ordered AgBTeS0.5Se0.5 in C2 by PET-OMat-S (machine-learned potential) (remark: doubtful: the cell and its end members may not have kept one structure) => energy of mixing from Ag2B2S3Se and Ag2B2Te3Se in the C2 structure 3.407 meV/atom